Calculated properties

Formula, Symmetry, Theory, Result
RaFe2AmO5, #129, r²SCAN+U shifted to the HSE06 gap, refractive index at 589 nm (E ⊥ c) 2.29; RI at 589 nm (along c) 2.25
AgPtH2Cl8, C2/m, r²SCAN+rVV10 shifted to the HSE06 gap, RI at 589 nm (along c) 0.38; a-axis refractive index at 589 nm 1.98; real part of the refractive index for E ∥ b at 589 nm 2.13
HgMnBr3, #12, r²SCAN+U+rVV10 shifted to the HSE06 gap, principal refractive index at 589 nm (axis inclined 26° to c) 2.08; real part of the refractive index for E ∥ b at 589 nm 2.14; real part of the refractive index at 589 nm with the electric field 20° off the a axis 2.58
BaMnFeF7, #9, r²SCAN+U shifted to the HSE06 gap, principal refractive index at 589 nm (axis inclined 8° to c) 1.58; real part of the refractive index for E ∥ b at 589 nm 1.61; refractive index at 589 nm nearly parallel to a* 1.63